Calculated properties

Q: What does r2SCAN+rVV10 give for tetragonal copper cadmium germanium selenide?
A: The atomic volume is 22.8 Å³ per atom.

Q: What does rev-vdW-DF2 give for α-germanium monosulfide?
A: The magnetization M is 0.00 μ_B/atom.

Q: What does isotropic Eliashberg theory in r2SCAN give for Pd3Se2 [R32]?
A: The superconducting Tc within the isotropic approximation to Eliashberg theory is 0.0 K.

Q: What does r2SCAN meta-GGA give for the (001) HfIrZn surface [#63]?
A: The surface formation energy is 1.95 J/m2.

Q: What does HSEsol give for BiAl(BO3)2 [#148]?
A: The atomic volume is 10.0 Å³ per atom.

Task: estimate the r2SCAN meta-GGA result for Rb2GeTeO6 [Fm-3m].
Answer: atomic volume 12.2 Å³ per atom

Q: What does r2SCAN meta-GGA give for BaPdBi [P-6m2]?
A: The enthalpy of formation is -0.85 eV/atom.

Task: estimate the HSE06 hybrid DFT result for Ba2Ru3O8 [#12].
Answer: calculated band gap 1.93 eV

Q: What does r2SCAN meta-GGA give for MgNi4Al8 [#139]?
A: The enthalpy of formation is -0.46 eV/atom.

Task: estimate the r2SCAN meta-GGA result for the (107) Cu6Ag surface [#71].
Answer: work function 4.46 eV

Task: estimate the r2SCAN meta-GGA result for Ti5Al2C3 MAX phase.
Answer: intrinsic (phonon-limited) resistivity along the easy transport direction at room temperature 11.12 uOhm cm

Task: estimate the r2SCAN+rVV10 result for the (001) Ag2SbSe3 surface [#12].
Answer: surface formation energy 0.24 J/m2

Task: estimate the r2SCAN+rVV10 result for Hf2Sb3Te [#8].
Answer: shear modulus of elasticity 51 GPa and Young's modulus E 128 GPa

Task: estimate the MPB, on r2SCAN with the gap of HSE06 result for K4BeAs2 [#166].
Answer: smallest distance between the centers of two waveguides for 1550 nm light 1818 nm

Q: What does r2SCAN meta-GGA give for monoclinic LaPt2Ge2 [#14]?
A: The shear modulus of elasticity is 50 GPa and the Young's modulus E is 135 GPa.

Task: estimate the Boltzmann equation in the hybrid HSE06 result for ordered Hg0.75Zn0.25Te [#121] (remark: k-mesh untested).
Answer: HSE06 Boltzmann-transport lattice thermal conductivity anisotropy (highest/lowest direction) at room temperature 1.01, lattice contribution to the thermal conductivity at room temperature, minimized over direction (Boltzmann equation, HSE06 hybrid functional) 0.99 W m-1 K-1 and orientation-averaged phonon thermal conductivity at room temperature calculated with the HSE06 hybrid functional 1 W m-1 K-1